First-principles data

[Cu(H2PO2)(H2O)2] in water, distorted T-shaped, singlet, ligand bound by 1 O; ligand, in any protonation state: hypophosphite / B3LYP-D4/C-PCM with no outer waters / Cu–ligand bond length (O donor) 1.912 Å / min. Cu–water bond length 1.971 Å / d_max(Cu–OH2) 2.356 Å